DFT results

According to MACE-MPA-0 (machine-learned potential), CrHf7N4Zn4 (Cm, monoclinic) has an isotropic aggregate VS of 2.471 km s⁻¹ and a θD from elastic constants of 331.0 K.

According to PET-MAD-S 1.6 (machine-learned potential), CdCu6La4Sn8Zn (I-42m, tetragonal) has an isotropic aggregate VS of 1.724 km s⁻¹ and a θD from elastic constants of 206.1 K.

According to PBEsol, Fe2MnNi2Pd (P4/mmm, tetragonal) has an isotropic aggregate VS of 3.061 km s⁻¹ and a θD from elastic constants of 445.8 K.

According to MACE-MPA-0 (machine-learned potential), Ni4SnSiO8 (F-43m) has an isotropic aggregate VS of 3.542 km s⁻¹ and a θD from elastic constants of 537.4 K.

At the PET-OMat-S (machine-learned potential) level, Co2LaLu3Sn5 (Cm, monoclinic) shows an isotropic aggregate VS of 2.097 km s⁻¹ and a θD from elastic constants of 242.7 K.

According to PBEsol, F9GaSc2 (P-3m1, trigonal) has an isotropic aggregate VS of 3.937 km s⁻¹ and a θD from elastic constants of 527.5 K.

At the r2SCAN level, Cs3RbSr4Sb4 (I4mm) shows an isotropic aggregate VS of 1.363 km s⁻¹ and a θD from elastic constants of 125.0 K.

At the r2SCAN level, S5Sc2SeZr2 (Pm, monoclinic) shows an isotropic aggregate VS of 3.200 km s⁻¹ and a θD from elastic constants of 372.9 K.

According to PET-OMAD-S (machine-learned potential), As2Ge2Mg2PSb (C2, monoclinic) has an isotropic aggregate VS of 2.322 km s⁻¹ and a θD from elastic constants of 263.6 K.

At the PET-OMat-S (machine-learned potential) level, Ce4CuIn2Pt3 (Amm2, orthorhombic) shows an isotropic aggregate VS of 1.806 km s⁻¹ and a θD from elastic constants of 211.4 K.

At the HSE06 level, In3AlGa3P2As5 (Cm) shows an isotropic aggregate VS of 2.851 km s⁻¹ and a θD from elastic constants of 325.0 K.

According to EAM (force field), FeCo4Pd3Pt3Cu (Pm) has an isotropic aggregate VS of 2.128 km s⁻¹ and a θD from elastic constants of 304.1 K.

At the rigid-ion Morse (force field) level, GeMg2O8Sn2 (C2, monoclinic) shows an isotropic aggregate VS of 2.621 km s⁻¹ and a θD from elastic constants of 386.1 K.

According to PET-OMat-S (machine-learned potential), Au2LuPd2 (C2/m, monoclinic) has an isotropic aggregate VS of 1.603 km s⁻¹ and a θD from elastic constants of 205.7 K.

According to PET-OMAD-S (machine-learned potential), AsBiIr2S2 (P21, monoclinic) has an isotropic aggregate VS of 2.743 km s⁻¹ and a θD from elastic constants of 348.3 K.

At the PBEsol level, Cd6S5Se (C222, orthorhombic) shows an isotropic aggregate VS of 1.853 km s⁻¹ and a θD from elastic constants of 212.0 K.

According to PET-OMAD-S (machine-learned potential), Na2CdSiSe3S (Cm) has an isotropic aggregate VS of 1.821 km s⁻¹ and a θD from elastic constants of 214.1 K.

At the r2SCAN level, AsCo2Fe2P3Pd4 (Fmm2, orthorhombic) shows an isotropic aggregate VS of 2.560 km s⁻¹ and a θD from elastic constants of 366.1 K.

At the EAM (force field) level, Ag3Al2NiTi6 (I4mm, tetragonal) shows an isotropic aggregate VS of 2.230 km s⁻¹ and a θD from elastic constants of 290.1 K.

According to PET-OMAD-S (machine-learned potential), Cd3MgS2Se4Zn2 (Cm, monoclinic) has an isotropic aggregate VS of 1.952 km s⁻¹ and a θD from elastic constants of 224.7 K.

At the EAM (force field) level, Ag4PtTi7 (C2/m, monoclinic) (remark: doubtful: it relaxed to a cell whose proportions differ from the given one's by over 8%) shows an isotropic aggregate VS of 1.972 km s⁻¹ and a θD from elastic constants of 255.2 K.

At the SevenNet-l3i5 (machine-learned potential) level, MgCdCu3Ga (P63mc) shows an isotropic aggregate VS of 1.854 km s⁻¹ and a θD from elastic constants of 252.3 K.

According to PET-MAD-S 1.6+D3(BJ) (machine-learned potential), HgMg6S2Te8Zn3 (Cm, monoclinic) has an isotropic aggregate VS of 1.859 km s⁻¹ and a θD from elastic constants of 200.7 K.

At the MACE-MPA-0 (machine-learned potential) level, Ag4BiMg4Sb3 (I4mm, tetragonal) shows an isotropic aggregate VS of 1.406 km s⁻¹ and a θD from elastic constants of 166.6 K.

According to r2SCAN, S3Sc5SeSi (Cm, monoclinic) has an isotropic aggregate VS of 4.002 km s⁻¹ and a θD from elastic constants of 496.2 K.

According to SevenNet-0 (machine-learned potential), BaBi4CaMg2 (Imma, orthorhombic) has an isotropic aggregate VS of 1.145 km s⁻¹ and a θD from elastic constants of 118.9 K.

According to PBEsol, As2BaIrMn (I-4m2, tetragonal) (remark: not the ground state) has an isotropic aggregate VS of 2.147 km s⁻¹ and a θD from elastic constants of 261.3 K.

According to PET-MAD-S 1.6 (machine-learned potential), Cu4Zn2SiGeS4Te4 (Amm2) has an isotropic aggregate VS of 2.337 km s⁻¹ and a θD from elastic constants of 276.1 K.

According to PET-OMat-S (machine-learned potential), CoNb2Ru5Ta2 (Cm, monoclinic) has an isotropic aggregate VS of 2.811 km s⁻¹ and a θD from elastic constants of 377.6 K.

At the PET-OMat-S (machine-learned potential) level, Co4FeNi6Pt (Immm, orthorhombic) shows an isotropic aggregate VS of 2.962 km s⁻¹ and a θD from elastic constants of 438.1 K.

According to PBEsol, PdPt2Al (P4/mmm) has an isotropic aggregate VS of 2.423 km s⁻¹ and a θD from elastic constants of 332.4 K.

According to MACE-MPA-0 (machine-learned potential), AlGa2InO6 (P31, trigonal) has an isotropic aggregate VS of 2.507 km s⁻¹ and a θD from elastic constants of 339.2 K.